First-principles data

When iron at a substitutional site in bcc W (1 in 32) is calculated with r²SCAN+rVV10, the average DOS within approximately ±0.4 eV of the Fermi level is 0.418 states/eV per atom, the spin polarisation in the vicinity of the Fermi level is 4.22 %, the total magnetization of the cell is 2.776 μB and the highest spin magnetic moment among all atomic sites is 2.752 μB.

When a neutral titanium vacancy in cubic TiTaNi4 (F-43m, no. 216) (24-atom cell) is calculated with RPBE, the average DOS within approximately ±0.4 eV of the Fermi level is 1.120 states/eV per atom, the total magnetization of the cell is 0.001 μB and the highest spin magnetic moment among all atomic sites is 0.000 μB.

We ran PBEsol on a neutral arsenic vacancy in trigonal ordered In0.5Al0.5As0.5Sb0.5 (P3m1, no. 156) (36-atom cell) and found that its average DOS within approximately ±0.4 eV of the Fermi level is 0.190 states/eV per atom.

When a neutral nitrogen vacancy (next to 2 Hf and 4 Ti) in tetragonal ordered Hf0.5Ti0.5N (P4/mmm, no. 123) (32-atom cell) is calculated with BLYP, the average DOS within approximately ±0.4 eV of the Fermi level is 0.405 states/eV per atom.

We ran PBEsol on orthorhombic Be3La2As3P (Amm2, no. 38) and found that its average DOS within approximately ±0.4 eV of the Fermi level is 0.219 states/eV per atom.

When phosphorus on the carbon site in rhombohedral TiZrCN (R3m, no. 160) (1 in 7) is calculated with PBEsol, the average DOS within approximately ±0.4 eV of the Fermi level is 0.310 states/eV per atom.

When monoclinic AgAuCu3Al5 (Cm, no. 8) is calculated with PW91, the average DOS within approximately ±0.4 eV of the Fermi level is 0.228 states/eV per atom.

When a neutral silicon vacancy (site 6 of 6) in monoclinic Si2CGe (Cm, no. 8) (24-atom cell) is calculated with PBEsol, the average DOS within approximately ±0.4 eV of the Fermi level is 0.232 states/eV per atom.